Within HSE06@PBE, thallium monobromide (TlBr) [Pm-3m, cubic] (with the lattice vectors of TlCl) is found to have a theoretical band gap of 1.8 eV. In experiments on unstrained TlBr (phase not stated), the band gap is 2.66 eV (single crystal, 4.2 K, indirect). Within HSE06@PBE, wurtzite-derived zinc silicon nitride ((010)-plane biaxial strain: +2.4%, cell clamped out of plane) is found to have a theoretical band gap of 4.5 eV. Al4S3Se3 [P2/m] was studied in PBE+D3(BJ), where its theoretical band gap equals 0.6 eV. Ga3P2As [P3m1, trigonal] was studied in HSE06@PBE, where its theoretical band gap equals 2.0 eV. Within GGA-PBE, Pt3PdSiGe3 [Pm, monoclinic] (under biaxial strain of -0.5% in the (001) plane) is found to have a theoretical band gap of 0.0 eV. Al2PdLi [Fm-3m, cubic] was studied in LAK, where its theoretical band gap equals 0.0 eV. Within LAK, Al8CuAg3 [C222, orthorhombic] is found to have a theoretical band gap of 0.0 eV. TiBaO2S [P4/mmm, tetragonal] was studied in HSE, where its theoretical band gap equals 1.5 eV.